tetragonal WNi4 [I4/m] by HISS+SOC -> calculated band gap 0.0 eV